Computed values

tetragonal Fe3GeO4 (I-42m), at 1.5 gigapascals
functional: r2SCAN
remark: not the ground state
V/N: 12.6 Å³/atom

orthorhombic Al2TaNbO8 (Pnc2), at 12 gigapascals
functional: MACE-MPA-0 (machine-learned potential)
V/N: 9.9 Å³/atom

rhombohedral MgScS2 (R-3m)
functional: r2SCAN
V/N: 17.7 Å³/atom

trigonal HfZr3P4 (P-3m1)
functional: PBEsol
V/N: 18.0 Å³/atom